DFT results

Mn2Cr3FeO8 (space group R-3m) | PBEsol | calculated highest occupied to lowest unoccupied eigenvalue gap 0.024 eV
CaAl₂Te₄ (space group Cccm), bismuth-on-tellurium substitution (site 2 of 2), on 1 of 16 sublattice sites | HISS | calculated highest occupied to lowest unoccupied eigenvalue gap 0.960 eV | M_tot per cell 1 μ_B | maximum local spin moment 0.310 μ_B